DFT results

When IrO(hfac) adsorbed on the Ir(100) surface (hfac: hexafluoroacetylacetonate) is calculated with rev-vdW-DF2, the longest C-F bond length within the adsorbate is 1.36 Å.